a single Mo adatom on Cu(111) with Sn in a quarter of its top layer / r²SCAN+rVV10 (remark: functionals disagree on its spin; the added element's arrangement is assumed) / closest Cu separation at the diffusion saddle point (lowest-barrier hop) 2.43 Å / Δz from the clean surface's topmost atom, at the saddle point of the hop with the lowest activation energy 1.49 Å / net Bader charge at the saddle point of the lowest-energy hopping path 0.41 e / absolute Hirshfeld spin moment of the adatom at the saddle point of the easiest hop 3.84 μB